We ran r2SCAN on Cu₂Pd₅V (I4/mmm) and found that its average Bader charge of V is 1.30 e, its average Bader charge of Pd is -0.35 e and its average Bader charge of Cu is 0.22 e.
When GaPd₄La₂Si₃ (P4̄m2) is calculated with r2SCAN, the average Bader charge of La is 1.60 e, the average Bader charge of Pd is -0.95 e, the average Bader charge of Ga is 0.25 e and the average Bader charge of Si is 0.11 e.
When TaLiRb₂Se₄ (Fddd) is calculated with r2SCAN+rVV10, the average Bader charge of Rb is 0.83 e, the average Bader charge of Li is 0.87 e, the average Bader charge of Ta is 1.78 e and the average Bader charge of Se is -1.08 e.
When Fe₂HfSc (P4/mmm) is calculated with r2SCAN, the average Bader charge of Sc is 1.40 e, the average Bader charge of Hf is 1.13 e and the average Bader charge of Fe is -1.27 e.
We ran r2SCAN on PtRb₂C₂ (P3̄m1) and found that its average Bader charge of Rb is 0.79 e, its average Bader charge of Pt is -0.37 e and its average Bader charge of C is -0.61 e.
We ran r2SCAN+U on Ni₂Mn₃CrP₆O₂₄ (P1) and found that its average Bader charge of Ni is 1.46 e, its average Bader charge of Mn is 2.09 e, its average Bader charge of Cr is 2.02 e, its average Bader charge of P is 3.90 e and its average Bader charge of O is -1.44 e.
When TaWO6 (Fm-3m) is calculated with r2SCAN, the average Bader charge of Ta is 3.11 e, the average Bader charge of W is 3.26 e and the average Bader charge of O is -1.06 e.
We ran r2SCAN on Mg4Sn5 (I4/mmm) and found that its average Bader charge of Mg is 1.04 e and its average Bader charge of Sn is -0.83 e.
We ran r2SCAN on HfBi₂SrO₆ (R3) and found that its average Bader charge of Sr is 1.61 e, its average Bader charge of Bi is 1.89 e, its average Bader charge of Hf is 2.66 e and its average Bader charge of O is -1.34 e.
When C₁₂H₁₃NO₃S (P2₁) is calculated with r2SCAN+rVV10, the average Bader charge of C is 0.30 e, the average Bader charge of H is 0.09 e, the average Bader charge of O is -1.19 e, the average Bader charge of N is -1.28 e and the average Bader charge of S is 0.10 e.
When IrMgBa₂O₆ (Fm3̄m) is calculated with r2SCAN, the average Bader charge of Ba is 1.59 e, the average Bader charge of Mg is 1.77 e, the average Bader charge of Ir is 2.24 e and the average Bader charge of O is -1.20 e.
When SnNiHo (P6̄2m) is calculated with r2SCAN, the average Bader charge of Ho is 1.49 e, the average Bader charge of Ni is -1.00 e and the average Bader charge of Sn is -0.49 e.
We ran r2SCAN+U on UCrBiO₆ (P3̄1c) and found that its average Bader charge of Bi is 2.08 e, its average Bader charge of Cr is 1.87 e, its average Bader charge of U is 2.98 e and its average Bader charge of O is -1.16 e.
We ran r2SCAN on La2Co7 (P63/mmc) and found that its average Bader charge of La is 1.26 e and its average Bader charge of Co is -0.36 e.
We ran r2SCAN on Hf2MnFe (Fm-3m) and found that its average Bader charge of Hf is 1.07 e, its average Bader charge of Mn is -0.90 e and its average Bader charge of Fe is -1.25 e.
We ran r2SCAN+U on Fe₃P₄O₁₄ (P2₁/c) and found that its average Bader charge of Fe is 1.88 e, its average Bader charge of P is 3.89 e and its average Bader charge of O is -1.51 e.